First-principles data

CsCl-type CoSi, Cu_Si center, substitution level 1/16 / DFT (r2SCAN) / density of electronic states g(E) within roughly 0.4 eV on either side of the Fermi level: 0.233 states/eV per atom / spin polarization P close to the Fermi level: -2.25 % / total magnetization of the cell: 13.26 Bohr magnetons / largest on-site spin moment: 0.903 Bohr magnetons
Y4FeGa12 (Im-3m), neutral Y interstitial, 34-atom cell / DFT-PBEsol / density of electronic states g(E) within roughly 0.4 eV on either side of the Fermi level: 0.405 states/eV per atom / largest on-site spin moment: 0.000 Bohr magnetons
Ag5Al7 (Pm), Pt substituting for Ag (site 4 of 5), 1 in 10 / DFT (LDA) / density of electronic states g(E) within roughly 0.4 eV on either side of the Fermi level: 0.317 states/eV per atom
Ni3 Si2 Zr1 (P6/mmm), Hf_Zr center, substitution level 1/6 / DFT-PBEsol / density of electronic states g(E) within roughly 0.4 eV on either side of the Fermi level: 0.823 states/eV per atom / spin polarization P close to the Fermi level: -2.34 % / total magnetization of the cell: 3.969 Bohr magnetons / largest on-site spin moment: 0.152 Bohr magnetons
Pd2 Pt1 Sn4 (C2/m) / SG4 / density of electronic states g(E) within roughly 0.4 eV on either side of the Fermi level: 0.353 states/eV per atom
Hf3 Pd3 Zn2 (P6_3/mcm), In_Zn center, substitution level 1/8 / r²SCAN+rVV10 (remark: doubtful: the average over energy may be far from the value at the Fermi level itself, and can even change the other way) / density of electronic states g(E) within roughly 0.4 eV on either side of the Fermi level: 0.571 states/eV per atom
Al2 Au1 Ba1 Ge1 (I4mm) / r²SCAN+SOC / density of electronic states g(E) within roughly 0.4 eV on either side of the Fermi level: 0.295 states/eV per atom
Pd7 Ti1 (C2/m), Ni_Pd center (next to 12 Pd), substitution level 1/28 / r²SCAN+rVV10 / density of electronic states g(E) within roughly 0.4 eV on either side of the Fermi level: 0.814 states/eV per atom / spin polarization P close to the Fermi level: -5.19 % / total magnetization of the cell: 1.319 Bohr magnetons / largest on-site spin moment: 1.098 Bohr magnetons
Ti2MoAu (Fm-3m), neutral Au vacancy, 32-atom cell / r²SCAN+SOC / density of electronic states g(E) within roughly 0.4 eV on either side of the Fermi level: 0.736 states/eV per atom
Hf4 Ni3 P8 (P-4m2), Se_P center (site 3 of 4), with 6.25% selenium / DFT-PBEsol / density of electronic states g(E) within roughly 0.4 eV on either side of the Fermi level: 0.409 states/eV per atom
Fe5 Si1 (P4/mmm), Pb_Si center, substitution level 1/4 / DFT (r2SCAN) / density of electronic states g(E) within roughly 0.4 eV on either side of the Fermi level: 0.684 states/eV per atom / spin polarization P close to the Fermi level: -47.78 % / total magnetization of the cell: 47.22 Bohr magnetons / largest on-site spin moment: 2.697 Bohr magnetons
Rh2Co5RuNi4 (Cm) / hybrid DFT (HSE06) / density of electronic states g(E) within roughly 0.4 eV on either side of the Fermi level: 0.378 states/eV per atom / spin polarization P close to the Fermi level: -35.42 % / largest on-site spin moment: 2.275 Bohr magnetons
Al3 Co1 La3 Sn2 (P31m) / DFT (r2SCAN) (remark: doubtful: the average over energy may be far from the value at the Fermi level itself, and can even change the other way) / density of electronic states g(E) within roughly 0.4 eV on either side of the Fermi level: 0.494 states/eV per atom
Ni3 Ti2 (C2/m) / DFT-PBEsol / density of electronic states g(E) within roughly 0.4 eV on either side of the Fermi level: 0.886 states/eV per atom
Mo2 N1 Nb2 O9 (Imma), widely separated impurity pair / SCAN / density of electronic states g(E) within roughly 0.4 eV on either side of the Fermi level: 0.171 states/eV per atom
Ag1 Al4 Ca2 Ga3 (C222) / DFT (r2SCAN) / density of electronic states g(E) within roughly 0.4 eV on either side of the Fermi level: 0.255 states/eV per atom